Simulation summary

reaction of InF3 with H2O2 to form In(OOH)F2 and HF in the gas phase | ωB97M-V//ωB97X-D3(BJ) | ΔH of reaction at 298 K 23.1 kJ/mol | ΔG_rxn (100 °C, 1 bar) 24.8 kJ/mol | ΔG_rxn (200 °C, 1 bar) 25.4 kJ/mol | ΔG_rxn (300 °C, 1 bar) 25.8 kJ/mol | ΔG_rxn (400 °C, 1 bar) 26.2 kJ/mol